Computed values

| Formula | Space group | observed | Functional | Remark | Formation energy [eV/atom] |
|---|---|---|---|---|---|
| Ga4P2BiSb | P-4m2 | - | PET-OMAD-S (machine-learned potential) | - | -0.1 |
| Ir4Bi3SbP4 | P1 | - | HSE06 | - | -0.6 |
| AuZnCa2N | P4/mmm | - | SevenNet-l3i5 (machine-learned potential) | - | -0.6 |
| SnZrAl6 | Amm2 | - | PET-OMat-S (machine-learned potential) | - | -0.1 |
| MgZnGa6 | P4/mmm | - | PBEsol | - | 0.0 |
| Au2NbHf5 | P-4m2 | - | PET-OMAD-S (machine-learned potential) | - | -0.3 |
| AgO | P42/mmc | AgO (P21/c): formation enthalpy = -12.15 kJ/mol (298 K) | HSE06 | doubtful: it includes the strain energy of another functional's geometry | 0.2 |
| In2CuLaSi | Imm2 | - | LDA | doubtful: it includes the strain energy of another functional's geometry | -0.3 |